Within MS1, the point defect Li_V in L10 VIr (1 in 16) is found to have a density of states within about 0.4 eV of the Fermi level of 0.979 states/eV per atom.
The neutral point defect Sc_i in tetragonal Sc2Sn3Bi (space group I4_1/amd) (24-atom cell) was studied in DFT-r2SCAN, where its density of states within about 0.4 eV of the Fermi level equals 0.475 states/eV per atom.